{"formula": "TmFe2B2 (thulium iron boride)", "sg": "No. 139", "xc": "r²SCAN", "V/N [Å³ per atom]": 11}